Computed values

At the r²SCAN ΔSCF on r²SCAN+rVV10 geometries level, a C atom (in C12H33N4Zr; bonded to 2 H, N and C; C-N 1.48 Å, C-C 1.51 Å) of reacted Zr(NEtMe)4 (turned into C12H33N4Zr (with H from the slab, on O)) on (0001) face of low quartz (α-SiO2), terminated by geminal silanols at 9.7 per nm² (surface coverage 0.70 nm⁻²) (remark: not checked against measurements; other products may be lower) shows a core-level C 1s binding-energy shift (relative to C bonded to 2 H, N and C in gaseous Zr(NEtMe)4) of 0.76 eV, an initial-state part of the C 1s shift (relative to C bonded to 2 H, N and C in gaseous Zr(NEtMe)4) of 1.22 eV and a final-state (screening) part of the C 1s shift (relative to C bonded to 2 H, N and C in gaseous Zr(NEtMe)4) of -0.46 eV.

According to RPBE ΔSCF on r²SCAN+rVV10 geometries, a C atom (bonded to 3 H, and to 3 Ru of the surface) of intact adsorbed CH2 on (0001) surface of ruthenium with every fcc hollow occupied by one hydrogen atom (surface coverage 0.99 nm⁻²) (remark: not checked against measurements; a bond of the surface opens) has a core-level C 1s binding-energy shift (relative to C bonded to 4 H in gaseous CH4, after adding the adsorbate-free surface's work function) of -2.04 eV.

At the PBEsol ΔSCF on r²SCAN+rVV10 geometries level, a C atom (in CH3; bonded to 3 H, and to 3 Mo of the surface) of reacted GaMe3 (split into C2H6Ga (on O) and CH3 (on Mo)) on Mo(110)-(2×1)-O (θ = 1/2, 3-fold hollow sites) (surface coverage 0.89 nm⁻²) (remark: not checked against measurements; other products may be lower) shows a core-level C 1s binding-energy shift (relative to C bonded to 3 H and Ga in gaseous GaMe3, after adding the adsorbate-free surface's work function) of -0.61 eV.

At the HSE06 ΔSCF on r²SCAN+rVV10 geometries level, a C atom (in C4F5; bonded to 2 C and F) of reacted hexafluorobutadiene (split into C4F5 (on Hf and O) and F (on Hf)) on clean monoclinic HfO2(-111) surface (surface coverage 0.76 nm⁻²) (remark: not checked against measurements; other products may be lower; less sure, as electrons probably drifted into a level that the hole pulls down) shows a core-level C 1s binding-energy shift (relative to C bonded to 2 C and F in gaseous C4F6) of -0.83 eV.

At the r²SCAN ΔSCF on r²SCAN+rVV10 geometries level, a C atom (in C10H24MoN3; bonded to 3 H and N; one of 2 alike) of the adsorbed product of the step O-H* + Mo(NtBu)2(NMe2)2 → O-Mo(NtBu)2(NMe2)* + HNMe2 on hydroxylated α-Al2O3(0001) surface with 15.3 bridging OH groups per nm² (surface coverage 0.73 nm⁻²) (remark: not checked against measurements; the product may have lower forms) shows a core-level C 1s binding-energy shift (relative to C bonded to 3 H and N in gaseous Mo(NtBu)2(NMe2)2) of -0.47 eV, an initial-state part of the C 1s shift (relative to C bonded to 3 H and N in gaseous Mo(NtBu)2(NMe2)2) of 0.27 eV and a final-state (screening) part of the C 1s shift (relative to C bonded to 3 H and N in gaseous Mo(NtBu)2(NMe2)2) of -0.74 eV.

According to PBEsol ΔSCF on r²SCAN+rVV10 geometries, a C atom (in C6H10; bonded to 2 C, and to Si of the surface) of reacted 3-hexyne (turned into C6H10Cl (with Cl from the slab, on Si)) on silicon (100) surface in the 2×1 reconstruction with one chlorine atom bonded to each dimer atom (surface coverage 0.85 nm⁻²) (remark: not checked against measurements; other products may be lower) has a core-level C 1s binding-energy shift (relative to C bonded to 2 C in gaseous hexyne) of -0.58 eV.